| crystal | case | method | remark | result |
|---|---|---|---|---|
| amorphous SiO2 slab bearing 4.1 OH per square nanometer of surface | band of the symmetric Si-O stretch of O bonded to two Si (mixed with the rock of CH3 bonded to Si; motion of the slab's own bonds; 2 modes per cell) at the reacting site after the step O-H* + O-SiMe2(NMe2)* → (O)2SiMe2* + HNMe2 (earlier: SiMe2(NMe2)2 binds at O-H and loses NMe2 as HNMe2), simulation cell of 1.5 nm² | rev-vdW-DF2 | such values missed their lab check in r2SCAN+rVV10; one small patch, and a learned potential made the glass; the product may have lower forms; less sure, as it couples to atoms that were held | intensity-weighted average harmonic wavenumber 732 cm-1 |
| wurtzite GaN | defect pair of sulfur at the nitrogen position and a nitrogen-site vacancy, charge 0, Cs symmetry, local vibrational mode: the 3rd highest of 3, in a phonon gap | RPBE at r2SCAN's lattice | its lab check passed, but had no case like this; the structure may be metastable in r2SCAN | harmonic frequency ω 354 cm-1 |
| 2H-WSe2 | defect pair of nitrogen at the selenium position and tantalum at the tungsten position, 2H polytype, at the measured lattice, charge 0, Cs symmetry, local vibrational mode: the highest of 4 | HSE | - | harmonic frequency ω 624 cm-1 |
| Cu(111) (clean) | band of the skeletal bend at C bonded to Mo and O (mixed with the skeletal bend at Mo bonded to five C and four Cu; the 2nd highest in wavenumber of 3 such; 4 modes per cell) at the reacting site after the step Mo(CO)6 → Mo(CO)5* + CO*, simulation cell of 0.9 nm² | GGA-PBEsol | such values missed their lab check in r2SCAN+rVV10; the product may have lower forms | intensity-weighted average harmonic wavenumber 472 cm-1 |
| Mo(110) (clean) | band of the torsion of CH3 bonded to three Mo (one mode per cell) at the reacting site after the step InMe3 → InMe2* + Me*, simulation cell of 1.1 nm² | r2SCAN+rVV10 | such values missed their lab check in r2SCAN+rVV10; the product may have lower forms | harmonic frequency ω 488 cm-1; ν̃_harm with H replaced by ²H 347 cm-1 |
| amorphous InGaZnO4 with 6.9 OH per nm² | band of the O-H stretch of OH bonded to Ga and In (one mode per cell) at the reacting site after the step O-H* + AlMe3 → O-AlMe2* + CH4, 1.2 nm² cell | rev-vdW-DF2 | such values missed their lab check in r2SCAN+rVV10; one small patch, and a learned potential made the glass; the product may have lower forms | harmonic frequency ω 3662 cm-1 |
| H-passivated Ge(100)-2×1 surface made up of H–Ge–Ge–H dimers | band of the C-H stretch of CH3 bonded to N (the higher in wavenumber of 2 such; one mode per cell) at the reacting site after the step Ge-H* + Hf(NEtMe)4 → Ge-NEtMe* + HfH(NEtMe)3, simulation cell of 1.3 nm² | rev-vdW-DF2 | the product may have lower forms | harmonic frequency ω 2948 cm-1 |
| Ir(111) (clean) | band of the bend of IrH bonded to 9 Ir (the lower in wavenumber of 2 such; one mode per cell) at the reacting site before the step Et* + H* → C2H6 (earlier: C2H6 dissociates at a bond to H), simulation cell of 1.0 nm² | r2SCAN+rVV10 | such values missed their lab check in r2SCAN+rVV10 | harmonic frequency ω 405 cm-1; ν̃_harm with H replaced by ²H 287 cm-1 |